Calculated properties

HSE06 gives Y4AuAl3 (P4/mmm, no. 123) a density of states within about 0.4 eV of the Fermi level of 0.434 states/eV per atom. r²SCAN gives a neutral Ge antisite on the Ta site (Ge_Ta) (6-fold site) in Ti3Ta3Ge4 (C2, no. 5) (periodic cell with 30 atoms) a density of states within about 0.4 eV of the Fermi level of 0.439 states/eV per atom.